* clean Al(111), Zr atom (bonded to 4 N, and to 2 Al of the surface) of intact adsorbed Zr(NMe2)4, areal coverage of 0.91 per square nanometer: PBEsol ΔSCF on r²SCAN+rVV10 geometries (remark: its lab check passed, but had no case like this; its calibration, in a metal, may not carry over; less sure for a transition metal in a compound) Zr 3d5/2 binding energy (referenced to the Fermi level, calibrated to one measured line) 180.19 eV
* bare TiN (100) substrate, Zr atom (in C6H18N3Zr; bonded to 3 N, and to N of the surface) of the adsorbed product of the step Zr(NMe2)4 → Zr(NMe2)3* + NMe2*, areal coverage of 0.86 per square nanometer: RPBE ΔSCF on r²SCAN+rVV10 geometries (remark: its lab check passed, but had no case like this; the program warned about the relaxation's electronic state; its calibration, in a metal, may not carry over; the product may have lower forms; less sure for a transition metal in a compound) Zr 3d5/2 binding energy (referenced to the Fermi level, calibrated to one measured line) 179.95 eV
* hydroxylated monoclinic ZrO2(-111), with 4.5 bridging OH per nm², surface Zr atom (bonded to 6 O, and to O of the adsorbate; 1.5 Å below the adsorbate-free surface's top heavy atom) beside intact adsorbed tBuCOOH, coverage 0.75 per nm²: HSE06 ΔSCF on r²SCAN+rVV10 geometries (remark: its lab check passed, but had no case like this; its calibration, in a metal, may not carry over; at best metastable, as a reacted form is lower; less sure for a transition metal in a compound) Zr 3d5/2 core-level binding energy (CLBE, from the surface's pre-adsorption vacuum level, aligned to one measured peak) 186.02 eV
* OH-terminated β-Ga₂O₃(010) with 5.8 terminal and 5.8 bridging hydroxyls per nm², Zr atom (in C6H18N3Zr; bonded to 3 N, and to 4 O of the surface) of the adsorbed product of the step O-H* + Zr(NMe2)4 → O-Zr(NMe2)3* + HNMe2, areal coverage of 0.73 per square nanometer: r²SCAN ΔSCF on r²SCAN+rVV10 geometries (remark: its lab check passed, but had no case like this; its calibration, in a metal, may not carry over; the product may have lower forms; less sure for a transition metal in a compound) Zr 3d5/2 core-level binding energy (CLBE, from the surface's pre-adsorption vacuum level, aligned to one measured peak) 185.66 eV